First-principles data

tetragonal BaPtAuAs$_2$ (P4/nmm) by DFT (r2SCAN) -> plasma frequency 3.87 eV, rms Fermi velocity 7.00 ×10⁵ m/s, resistivity times mean free path 24.1 ×10⁻¹⁶ Ω m², lowest plasma frequency 2.66 eV, highest plasma frequency 4.35 eV, resistivity times mean free path along best axis 19.3 ×10⁻¹⁶ Ω m²
monoclinic Sc$_2$ZrNbN$_4$ (P2/m) by DFT (r2SCAN) -> plasma frequency 5.75 eV, rms Fermi velocity 6.74 ×10⁵ m/s, resistivity times mean free path 10.5 ×10⁻¹⁶ Ω m², lowest plasma frequency 4.86 eV, highest plasma frequency 6.34 eV, resistivity times mean free path along best axis 9.06 ×10⁻¹⁶ Ω m²